Simulation summary

HSE06-D3(BJ)//r²SCAN+rVV10 with a ωB97M-V cluster correction run on H-terminated Si(110) except at the reaction site, reaction PH3(g) → PH2* + H* (dissociative adsorption; PH2 goes to the Si atom and H to the Ge atom) at two bonded surface atoms (bare Si and bare Ge), 1.25 nm² surface cell (remark: r2SCAN+rVV10 missed its lab check on barriers) finished: activation barrier (from the adsorbed state) = 1.03 eV, transition-state energy (relative to the separated reactants) = -0.06 eV, reverse barrier = 2.00 eV
PBE0-D3(BJ)/SMD//B3LYP-D4 with no outer waters run on aqueous-phase equilibrium with reactants [Ag(H₂O)₅]⁺ + C₂H₃N₃ and products [Ag(C₂H₃N₃)(H₂O)₂]⁺ + 3 H₂O, ligand, in any protonation state: 1,2,4-triazole (remark: the same calculation in ωB97M-V/SMD missed its lab check; the method's mean absolute error on like measurements is 8.8 log units; a structure keeps a stray imaginary mode) finished: log10 of the binding constant at 25 °C = 5.7
PBE0-D3(BJ)//ωB97X-D3(BJ) run on fragmentation of an isolated MnH(CO)₅ molecule into MnH(CO)₄⁻ and CO upon electron attachment (remark: not checked against measurements) finished: thermochemical threshold energy at 0 K = -0.36 eV
HSEsol run on IGZO (P2/m), Zn_Ga–Sn_Ga complex, ordered cation arrangement, most stable geometry at each charge q (remark: the supercell may bias an open shell's anisotropy; not checked against measurements) finished: slope of the formation energy with tensile biaxial strain in the (001) plane (charge +1, Fermi level at the valence band top) = -47 meV/%, slope of the formation energy with tensile strain under uniaxial stress along [100] (charge +1, Fermi level at the valence band top) = -9 meV/%
r²SCAN run on α-quartz silica, Naᵢ–Zr_Si complex, charge state +1 finished: Bader charge of O (one atom 4.2 Å from the defect's centre) = -1.64 e, Bader charge of Si (one atom 4.3 Å from the defect's centre) = 3.25 e
r²SCAN+rVV10 run on hydroxylated α-Al2O3(0001), with 15.3 bridging OH per nm², after adsorbing 1.5 HCl per nm², 1.37 nm² cell (remark: from a provisional projection) finished: mean ICOHP of the intact back bonds to Al before the modification (surface O bonded to 1 H of the added atoms) = -5.18 eV, mean ICOHP of the intact back bonds to Al after the modification (surface O bonded to 1 H of the added atoms) = -3.91 eV
r²SCAN+rVV10 run on Lu,Nb:Hf₀.₅Zr₀.₅O₂, orthorhombic Pbcn, 12.5% Lu + 12.5% Nb on cation sites, relaxed lattice parameters and positions (zero stress), one Hf₁₂Zr₁₂Lu₄Nb₄O₆₄ SQS, no configurational averaging finished: volume per cation site = 36.78 Å³
scalar-relativistic PBE0 run on neutral N atom interacting with a neutral Co atom in vacuum, state: lowest found, energy reference: free atoms (remark: not checked against measurements) finished: interaction energy (0.9 Å apart) = 29.89 eV, interaction energy (1 Å apart) = 15.83 eV, interaction energy (1.1 Å apart) = 7.532 eV, interaction energy (1.2 Å apart) = 2.688 eV, interaction energy (1.3 Å apart) = 0.084 eV, interaction energy (1.4 Å apart) = -1.442 eV
ωB97M-V/SMD//B3LYP-D4 run on the aqueous cleavage of the Ti-O bond of TiF3-OTi(OH)3 (a cluster model of TiO2) by HCl, 3 further explicit waters, etchant at 1 mol/L, its parts already together, a path on which the metal first binds the new group (remark: this method missed its lab check; includes the metal's uptake of water; the metal may hold too few waters; forms with a further bridge, which can be much lower, were left out) finished: electronic energy of the product complex relative to the separated reactants = -82.4 kJ/mol
B2GP-PLYP-D3(BJ)//ωB97X-D3(BJ) run on the gas-phase dissociation HfF3Cl → HfF2Cl + F (remark: not checked against measurements) finished: bond dissociation energy at 0 K = 6.90 eV
rev-vdW-DF2 run on cyclo-CCCH₂CHCCCH₂CH_ads at the Ir(111) surface finished: shortest bond from adsorbate C to surface Ir = 2.00 Å, longest C-C bond length within the adsorbate = 1.53 Å
binary-encounter-Bethe (BEB) theory on Hartree-Fock orbitals with an ωB97M-V threshold run on gaseous Si3Cl8, name: octachlorotrisilane (remark: not checked against measurements) finished: total electron-impact ionization cross section at 70 eV = 30.3 Å², total electron-impact ionization cross section at 100 eV = 29.2 Å², total electron-impact ionization cross section at 200 eV = 22.6 Å², total electron-impact ionization cross section at 500 eV = 13.0 Å², total electron-impact ionization cross section at 1000 eV = 7.77 Å²
r²SCAN+rVV10 run on Mo_Zr in free-standing monolayer 1T-ZrSe₂ (remark: not checked against measurements) finished: formation energy when neutral (from bcc Mo and hcp Zr) = 3.89 eV
r²SCAN ΔSCF run on amorphous ternary oxide containing indium and zinc in a mole ratio of 1 to 1, In atom (neighbours O at 2.15, 2.16, 2.19, 2.20, 2.24 and 2.54 Å; nearest metal Zn at 3.18 Å; 3.71 Å from the defect) at interstitial H (charge +1; as a hydroxyl; nearest metals In at 2.5 Å, In at 2.7 Å, In at 2.7 Å, Zn at 2.8 Å and Zn at 2.9 Å) (remark: not checked against measurements; a learned potential made the glass; includes a lasting rearrangement of the glass; without the cell's charged background, about 0.2 eV higher per unit of positive charge) finished: core-level In 3d binding-energy shift (relative to its element's mean in the defect-free film) = 0.01 eV
ωB97M-V//ωB97X-D3(BJ) run on the gas-phase reaction HfCp2Cl2 + SiH3NHSiH3 → Hf(N(SiH3)2)Cp2Cl + HCl, second reactant: a molecular model of an imide bridge; surface modeled: silicon nitride finished: Eckart tunneling factor at the highest transition state (100 °C) = 1, Eckart tunneling factor at the highest transition state (200 °C) = 1, Eckart tunneling factor at the highest transition state (300 °C) = 1, Eckart tunneling factor at the highest transition state (400 °C) = 1
LDA on r²SCAN+rVV10 geometries run on shorted metal-ferroelectric-metal structure of Pca2_1 Hf₀.₅Zr₀.₅O₂(111) with Ru(0001) as top and bottom electrodes, 6 cation planes thick, ordered alloy, hcp Ru strained to fit the film, abrupt single-domain model, polarization counted from cubic fluorite, with 1/2 N added for each outermost cation at its top interface, at the bottom electrode (remark: the same calculation in r2SCAN+rVV10 missed its lab check; includes any change in the interface's bonding) finished: change in the electron barrier on polarization switching (pointing away from the electrode minus toward it) = -0.14 eV